Computed values

1. Pt-Ag-Cu compound PtAg2Cu3 (space group Pmmm, no. 47): SevenNet-0 (machine-learned potential) lowest optical phonon at the zone centre (negative if imaginary) 42.61 cm⁻¹